Simulation summary

When the surface reaction CHCHCH(O)CHCCC_ads → CCHCH(O)CHCCC_ads + H_ads on single-crystal Ru(10-11) is calculated with rev-vdW-DF2, the TS C···H distance (bond cleavage) is 1.60 Å, the imaginary frequency of the transition state (magnitude, rigid slab) is 671 cm-1, the Q_ads^TS (Bader, net) is -1.97 e and the ZPE(TS) − ZPE(reactant state) is -0.09 eV.